DFT results

With harmonic transition-state theory on optB88-vdW//rev-vdW-DF2, we obtain for the reaction RhCl(PF3)2* → Rh(PF3)2* + Cl* on Rh(111) precovered with 23.5 B per nm² (1.57 nm² cell) (remark: the same calculation in rev-vdW-DF2 missed its lab check on clean surfaces' barriers; the surface itself rearranges; a bond is so stretched that an adsorbate may be little more than its pieces; the layer rearranges into a higher form than its reference, and a lower one may exist; it may split as it lands; the layer has a lower arrangement that the search missed; the search may have missed a lower arrangement of the layer; no saddle, and the path may rise further; may be too fast, as any rise to the separated fragments isn't counted) a log₁₀ of the forward rate constant kf (s⁻¹) at 200 °C of 10.3, a log₁₀ of the forward rate constant kf (s⁻¹) at 300 °C of 10.6 and a log₁₀ of the forward rate constant kf (s⁻¹) at 400 °C of 10.8.

Calculations on the reaction Mo(CH2CHCHCH2)3* → Mo(CH2CHCHCH2)2(CH2CHCCH2)* + H* on Mo(110) precovered with 1.7 CH2CHCHCH2 per nm² (1.75 nm² cell) with harmonic transition-state theory on optB88-vdW//rev-vdW-DF2 (remark: the same calculation in rev-vdW-DF2 missed its lab check on clean surfaces' barriers; may be too fast, as any rise to the separated fragments isn't counted) yield a log₁₀ of the forward rate constant kf (s⁻¹) at 200 °C of 6.2, a log₁₀ of the forward rate constant kf (s⁻¹) at 300 °C of 7.4 and a log₁₀ of the forward rate constant kf (s⁻¹) at 400 °C of 8.2.

Calculations on the bond-breaking step O3* → O2* + O* on oxygen-precovered iridium (211), 9.1 O nm⁻² (1.09 nm² of surface per periodic cell) with harmonic transition-state theory on r2SCAN+rVV10//rev-vdW-DF2 (remark: the same calculation in rev-vdW-DF2 missed its lab check on clean surfaces' barriers; the layer rearranges into a higher form than its reference, and a lower one may exist; an adsorbed state may be short-lived; it may split as it lands; the layer has a lower arrangement that the search missed; the search may have missed a lower arrangement of the layer; no saddle, as the path falls straight to the products) yield a log₁₀ of the forward rate constant kf (s⁻¹) at 200 °C of 10.0, a log₁₀ of the forward rate constant kf (s⁻¹) at 300 °C of 10.4 and a log₁₀ of the forward rate constant kf (s⁻¹) at 400 °C of 10.7.

Calculations on the reaction AlH3(N(CH3)3)* → AlH3* + N(CH3)3* on Al/Ni-terminated NiAl(110) precovered with 3.0 Me-amd per nm² (1.64 nm² cell, Me-amd: N,N'-dimethylacetamidinate) with harmonic transition-state theory on RPBE//rev-vdW-DF2 (remark: getting through the layer probably has a higher barrier; may be too fast, as any rise to the separated fragments isn't counted; the reactant is unbound in this method, so this means little) yield a log₁₀ of the forward rate constant kf (s⁻¹) at 200 °C of -17.9, a log₁₀ of the forward rate constant kf (s⁻¹) at 300 °C of -13.0 and a log₁₀ of the forward rate constant kf (s⁻¹) at 400 °C of -9.5.

With harmonic transition-state theory on optB88-vdW//rev-vdW-DF2, we obtain for CH3NH(ads) → CH2NH(ads) + H(ads) on tetragonal MoSi2(110) (Mo/Si termination) (remark: the same calculation in rev-vdW-DF2 missed its lab check on barriers) a log₁₀ of the forward rate constant kf (s⁻¹) at 200 °C of 3.1, a log₁₀ of the forward rate constant kf (s⁻¹) at 300 °C of 4.7, a log₁₀ of the forward rate constant kf (s⁻¹) at 400 °C of 5.9 and a base-10 logarithm of the per-site reverse rate constant in s⁻¹ at 300 °C and unit coverages of 3.7.

Calculations on the reaction Ru(CH2CHCHCH2)(PhEt)* → Ru(cyclo[C(CHCH3)CHCHCHCHCH])(CH2CHCHCH2)* + H* on Ru(0001) precovered with 7.5 CO per nm² (1.59 nm² cell, PhEt: ethylbenzene) with harmonic transition-state theory on rev-vdW-DF2 (remark: this method missed its lab check on clean surfaces' barriers; an adsorbate's ring lies on the surface, and has nearly left its metal; an adsorbed state may be short-lived; may be too fast, as any rise to the separated fragments isn't counted) yield a log₁₀ of the forward rate constant kf (s⁻¹) at 200 °C of 7.2, a log₁₀ of the forward rate constant kf (s⁻¹) at 300 °C of 8.3 and a log₁₀ of the forward rate constant kf (s⁻¹) at 400 °C of 9.1.

With harmonic transition-state theory on rev-vdW-DF2, we obtain for the dissociation of adsorbed AlH(CH3)2 into adsorbed Al(CH3)2 and H on N(CH3)2-precovered Al/Sc-terminated Al3Sc(111) (4.3 N(CH3)2/nm²) (1.16 nm² of surface per periodic cell) (remark: this method missed its lab check on clean surfaces' barriers) a log₁₀ of the forward rate constant kf (s⁻¹) at 200 °C of 11.1, a log₁₀ of the forward rate constant kf (s⁻¹) at 300 °C of 11.3, a log₁₀ of the forward rate constant kf (s⁻¹) at 400 °C of 11.5 and a base-10 logarithm of the per-site reverse rate constant in s⁻¹ at 300 °C and unit coverages of 10.4.

With harmonic transition-state theory on r2SCAN+rVV10//rev-vdW-DF2, we obtain for the surface reaction Si3H8_ad → SiH3SiH2SiH2_ad + H_ad on Si-terminated CoSi2(111) in the presence of 9.0 coadsorbed Cl per nm² (1.12 nm² of surface per periodic cell) (remark: the same calculation in rev-vdW-DF2 missed its lab check on clean surfaces' barriers; the surface itself rearranges; the layer rearranges into a higher form than its reference, and a lower one may exist; may include a further rebuilding of the surface; a lower path may have been missed) a log₁₀ of the forward rate constant kf (s⁻¹) at 200 °C of -9.8, a log₁₀ of the forward rate constant kf (s⁻¹) at 300 °C of -6.0, a log₁₀ of the forward rate constant kf (s⁻¹) at 400 °C of -3.4, a base-10 logarithm of the per-site reverse rate constant in s⁻¹ at 300 °C and unit coverages of 0.2 and a log10 of the reactive uptake coefficient at 300 °C, excluding site blocking by the layer of -19.5.

With harmonic transition-state theory on rev-vdW-DF2, we obtain for the CF3C(O)CHC(CF)O* → CF2C(O)CHC(CF)O* + F* step on the (101) face of Al/Cu-terminated θ-CuAl2 (remark: this method missed its lab check on barriers) a log₁₀ of the forward rate constant kf (s⁻¹) at 200 °C of 6.7, a log₁₀ of the forward rate constant kf (s⁻¹) at 300 °C of 7.7, a log₁₀ of the forward rate constant kf (s⁻¹) at 400 °C of 8.5 and a base-10 logarithm of the per-site reverse rate constant in s⁻¹ at 300 °C and unit coverages of 1.1.

With harmonic transition-state theory on rev-vdW-DF2, we obtain for decomposition of adsorbed Hf(NH3)Cl to adsorbed HfCl and adsorbed NH3 on Hf/N-terminated HfN(100) (remark: this method missed its lab check on barriers; the saddle is mainly another motion than the bond's breaking) a log₁₀ of the forward rate constant kf (s⁻¹) at 200 °C of 6.7, a log₁₀ of the forward rate constant kf (s⁻¹) at 300 °C of 7.7, a log₁₀ of the forward rate constant kf (s⁻¹) at 400 °C of 8.4 and a base-10 logarithm of the per-site reverse rate constant in s⁻¹ at 300 °C and unit coverages of 8.8.

Calculations on the reaction CH3CH(CH3)NCH* → CH3C(CH3)NCH* + H* on Ni/Si-terminated NiSi(010) (axes b < a < c) with harmonic transition-state theory on rev-vdW-DF2 (remark: this method missed its lab check on barriers) yield a log₁₀ of the forward rate constant kf (s⁻¹) at 200 °C of 8.3, a log₁₀ of the forward rate constant kf (s⁻¹) at 300 °C of 9.0, a log₁₀ of the forward rate constant kf (s⁻¹) at 400 °C of 9.5 and a base-10 logarithm of the per-site reverse rate constant in s⁻¹ at 300 °C and unit coverages of 9.4.

With harmonic transition-state theory on RPBE//rev-vdW-DF2, we obtain for the reaction Al(acac)Cl2* → Al(acac)Cl* + Cl* on Al-terminated Ni2Al3(10-11) (acac: acetylacetonate) a log₁₀ of the forward rate constant kf (s⁻¹) at 200 °C of 11.9, a log₁₀ of the forward rate constant kf (s⁻¹) at 300 °C of 12.0, a log₁₀ of the forward rate constant kf (s⁻¹) at 400 °C of 12.1, a base-10 logarithm of the per-site reverse rate constant in s⁻¹ at 300 °C and unit coverages of 8.0 and a log10 of the reactive sticking probability at 300 °C of 0.0.